Compound & Space group & Case & Functional & Remark & Result \\
\hline
trigonal Ba$_{2}$Mg$_{12}$Sn$_{7}$(0001) slab & P-3, No. 147 & terminated by BaMg$_{6}$Sn$_{3}$ over Sn & r²SCAN & - & surface energy 0.66 J m-2 \\
BiLaO2Te & I4/mmm & random alloy & r²SCAN & - & mean atomic volume 21.4 Å³ per atom \\
Heusler Co$_{2}$MnSi & - & dilute solid solution of vanadium & r²SCAN & it replaces Mn; with a chemical potential of -1.0 eV for the replaced atom & solution energy E$_{sol}$ (elemental solute reference) -1.19 eV \\
orthorhombic CsErCdTe$_{3}$ & Cmcm, No. 63 & Fe incorporated on the Er sublattice & r2SCAN+rVV10 with HSE06 band edges & 4f levels left out & transition level ε(0/-1) measured from the VBM 0.66 eV; transition level ε(0/-1) measured down from the CBM 1.54 eV; transition level ε(-1/-2) measured from the VBM 2.20 eV; transition level ε(-1/-2) measured down from the CBM 0.00 eV \\
Sr7Nb6O21 & R-3 & (10-11) surface, ending in O (out of SrO2) over O and, on the other side, ending in SrO2 over SrO (out of SrO2) and NbO2 & r²SCAN & - & mean E$_{surf}$ 1.32 J m-2; mean direction-averaged surface stress (tensile positive) 0.4 N/m \\
rhombohedral HgGaSbTe(10-11) slab & R3m, No. 160 & terminated by Te over Ga & r2SCAN+rVV10 & - & work function φ 4.71 eV \\
beta-gallia(001) slab & C2/m, No. 12 & terminated by O over Ga & r²SCAN & - & position of filled surface states above the valence band edge 1.29 eV; half the trace of the surface stress tensor (tensile positive) 0.2 N/m \\
AgGa$_{0.5}$In$_{0.5}$Se$_{2}$ & I-42d, No. 122 & disordered solid solution & r2SCAN+rVV10 & - & E$_{form}$ -0.50 eV per atom \\
monoclinic Ag$_{4}$HgGe$_{2}$S$_{7}$ & Cc, No. 9 & Li incorporated on the Hg sublattice & HSE06 & - & transition level ε(0/-1) measured from the VBM 0.09 eV; transition level ε(0/-1) measured down from the CBM 1.53 eV \\
Tl2CS3 & C2/c & (110) surface, ending in Tl over S & r2SCAN+rVV10 & - & outward relaxation of surface Tl atoms relative to the slab center -0.12 Å \\
tetragonal Mg$_{2}$CdZn$_{2}$Te$_{5}$(100) slab & I-4m2, No. 119 & terminated by Mg$_{2}$CdZn$_{2}$Te$_{5}$ over Mg$_{2}$CdZn$_{2}$Te$_{5}$, from the bulk band edges & HSE06 & - & valence band maximum below the vacuum level 5.88 eV \\
monoclinic disilver carbonate & - & neutral missing Ag atom, under silver-rich conditions & r²SCAN & - & E$_{f}$ (unrelaxed) 0.82 eV \\
monoclinic SrSiN$_{2}$ & P2$_{1}$/c, No. 14 & excess electron self-trapped as a small polaron & r²SCAN & - & E$_{ST}$ 0.21 eV; energy level below the conduction band minimum 0.92 eV; distortion energy E$_{dist}$ 0.71 eV \\
BiMn7O12 & Im-3 & - & r²SCAN & - & theoretical full band gap of the gapped spin channel 3.35 eV \\
trigonal Sr$_{3}$Cu$_{2}$Cd$_{2}$As$_{4}$ & P-3m1, No. 164 & neutral missing As atom, Wyckoff position 2d (1/3, 2/3, 0.38), As-rich conditions & r²SCAN & - & energy of formation 2.68 eV \\
AgNb2PS10 & C2/c & (110) surface, ending in S over AgS3, P, Ag and S & r2SCAN+rVV10 & - & half the trace of the surface stress tensor (tensile positive) -0.1 N/m \\